Simulation summary

1. elementary step Al(CH3)2* + * → Al(CH3)* + CH3* on Rh(211): harmonic transition-state theory on RPBE//rev-vdW-DF2 log₁₀ of the forward rate constant kf (s⁻¹) at 200 °C 12.6, log₁₀ of the forward rate constant kf (s⁻¹) at 300 °C 12.6, log₁₀ of the forward rate constant kf (s⁻¹) at 400 °C 12.6, log10 of the reverse rate constant in s⁻¹ at 300 °C, per site at unit coverages 4.2
2. SiOCH model surface of methylated a-SiO2 (2.8 Si-CH3/nm², 1.4 OH/nm²), SiCl4 adsorbed, A = 1.45 nm² per cell: transition-state theory on HSE06-D3(BJ)//r²SCAN+rVV10 (remark: not checked against measurements; one patch of a glass that a learned potential made; the slab may have a lower form) kB T² d ln k_des/dT for molecular desorption at 250 °C 0.50 eV, log10 of the rate coefficient for molecular desorption in s⁻¹ at 150 °C 9.8, log10 of the rate coefficient for molecular desorption in s⁻¹ at 250 °C 10.9, log10 of the rate coefficient for molecular desorption in s⁻¹ at 350 °C 11.7, log10 of the rate coefficient for molecular desorption in s⁻¹ at 450 °C 12.2
3. gallium zinc oxide (amorphous, 1 Ga per 5 Zn), O atom (bonded to 4 Zn; 3.44 Å from the defect) at interstitial H (charge +1; as a hydroxyl; nearest metals Zn at 2.6 Å, Zn at 2.7 Å, Zn at 2.8 Å, Zn at 3.0 Å and Zn at 3.0 Å): r²SCAN (remark: such values missed their lab check; a learned potential made the glass; includes a lasting rearrangement of the glass) C_Q(¹⁷O) -1.78 MHz, electric-field-gradient (EFG) asymmetry η 0.81
4. Cl at the Σ9 symmetric tilt GB in bcc Mo with boundary plane (221) and tilt axis [1-10], solute in place of Mo, solute density per area 3.36 nm⁻²: PBEsol + Landauer transport (remark: the same calculation in r2SCAN missed its lab check on pure metals' clean boundaries; may not be converged) solute-induced increase in specific grain boundary resistance 0.429 fΩ m², Sharvin-corrected specific resistance 1.28 fΩ m², mean reflection coefficient for electrons 61.2 %, Landauer conductance per unit area 0.4800 ×10¹⁵ S/m²
5. non-crystalline HfO2 with 6.7 surface OH groups per square nanometer, reaction O-H* + RuCp2 → O-Ru(C5H5)* + CpH (RuCp2 = bis(cyclopentadienyl)ruthenium), lateral cell area 1.19 nm², under 10 Pa of gas: transition-state theory on HSE06-D3(BJ)//r²SCAN+rVV10 (remark: not checked against measurements; one patch of a glass that a learned potential made) Arrhenius activation energy for desorption of the gaseous product at 250 °C 1.00 eV, lg(k_des/s⁻¹) for gaseous product desorption, T = 250 °C 8.4
6. gaseous IrI(CO), name: carbonyliodoiridium: binary-encounter-Bethe (BEB) theory on Hartree-Fock orbitals with an ωB97M-V threshold (remark: not checked against measurements; Hartree-Fock's electronic state may differ from DFT's; a ground state's spin is unsure) Maxwellian electron-impact ionization rate coefficient at Te = 2 eV 8.2e-16 m³/s, Maxwellian electron-impact ionization rate coefficient at Te = 3 eV 5.2e-15 m³/s, Maxwellian electron-impact ionization rate coefficient at Te = 5 eV 2.7e-14 m³/s, Maxwellian electron-impact ionization rate coefficient at Te = 10 eV 1.1e-13 m³/s
7. tantalum carbide (TaC) (space group Fm-3m), V_Ta–O complex, O with 5 NN Ta, host C off-site, incl. E_f(V_Ta) relative to pure Ta, O uptake from H2O giving off H2: RPBE on rescaled r²SCAN geometries (remark: not checked against measurements) solution energy without ZPE correction 5.17 eV, E_sol incl. r2SCAN ZPE 4.94 eV
8. Ti-doped polar orthorhombic ZrO2 (Pca2₁) with Ti on 9.38% of cation sites, zero external stress, one Zr29Ti3O64 SQS supercell, one domain, index 1 for the long axis and 3 for the polar axis, pointing along P relative to fluorite: LDA (remark: not checked against measurements) piezoelectric charge coefficient (d33) -4.8 pm/V, piezoelectric charge coefficient (d31) -6.1 pm/V, piezoelectric charge coefficient (d32) -3.3 pm/V, piezoelectric charge coefficient (d15) -6.0 pm/V, piezoelectric charge coefficient (d24) 9.0 pm/V, d33,f of a substrate-clamped film along the c axis -7.35 pm/V
9. Al2O3 film on the As-terminated In0.5Ga0.5As(001) substrate, Al atom (bonded to 6 O at 1.86 to 2.15 Å; 3.0 Å into the amorphous Al2O3 from the interface) in a stack: HSE (remark: one small model of the interface; the alloy is an ordered stand-in) ground-state IAO charge of Al 1.28 e
10. the gas-phase dissociation CoCp(OH2)⁺ → Co(OH2) + Cp⁺: ωB97M-V//ωB97X-D3(BJ) (remark: not checked against measurements) dissociation energy D_0 5.70 eV
11. Hf2Ni2Sn (space group P4/mbm), r2SCAN-relaxed structure: r²SCAN + Boltzmann transport with a constant relaxation time (remark: this method missed its lab check on Hall coefficients for a constant mean free path; so anisotropic that a polycrystal's value can lie far from the mean) low-field ordinary Hall constant at 295 K for a field applied along the a direction (positive if hole-like) 1.28 ×10⁻¹⁰ m³/C, low-field ordinary Hall coefficient RH at 295 K for B ∥ c 3.92 ×10⁻¹⁰ m³/C, direction-averaged ordinary low-field Hall coefficient RH at 295 K (negative for electrons) 2.16 ×10⁻¹⁰ m³/C
12. In-Ga-Zn oxide (amorphous, 2:2:1 metal atomic ratio), O atom (bonded to 2 In and 1 Ga at 1.82 to 2.11 Å), pristine structure from quench run 3: LAK on r²SCAN geometries (remark: such values missed their lab check; a learned potential made the glass) C_Q(¹⁷O) 4.67 MHz